Calculated properties

Within r²SCAN molecular dynamics, a recoiling Hf atom in HfO2 (monoclinic baddeleyite structure, axes a < b < c, β = 99°, bonded to 7 O, 192-atom cell at 0 K, kicked along [-1 0.71 -0.52], 22° from pointing at a bonded neighbour, on a line that passes 0.8 Å from the O atom 4.9 Å ahead) (remark: this method missed its lab check in oxides) is found to have an E_d (any lasting lattice damage) of 31.1 eV and a displacement threshold energy E_d for creating a Frenkel pair of any atom of 31.1 eV. A lattice P atom given an initial recoil energy in indium monophosphide in F-43m, #216 (144-atom simulation box at 0 K, 4 bonded In neighbours, impulse along [0.75 0.4 1] at 54° to the direction towards one of them, P atom 3.9 Å forward along the recoil axis and 1.4 Å off it) was studied in r²SCAN molecular dynamics (remark: not checked against measurements; may be off, as a trajectory didn't conserve energy well; may depend on what counts as a vacant site), where its displacement threshold energy E_d for creating a Frenkel pair of any atom equals 13.7 eV.